Calculated properties

Crystal; Case; Method; Remark; Result
*CH3CH2OH → *CH3CHOH + *H on CH2CHCH2*-precovered Mo(110), 2.7 CH2CHCH2* nm⁻²; supercell area of 1.12 nm²; harmonic transition-state theory on rev-vdW-DF2; "this method missed its lab check on clean surfaces' barriers; any barrier to entering the layer is left out"; log10 of the probability of reaction per impinging gas molecule at 300 °C, provided the layer does not block it -3.3
polar orthorhombic (Pca21) HfO2 with Ba on 6.25% of the cation sites and compensating vacancies on 3.12% of the O sites; (111) film, +2% biaxial strain, one Hf30Ba2O62 SQS; r2SCAN+rVV10; not checked against measurements; "cell length a 5.280 angstrom; unit-cell dimension along the b axis 5.060 angstrom; c-axis lattice constant 5.141 angstrom"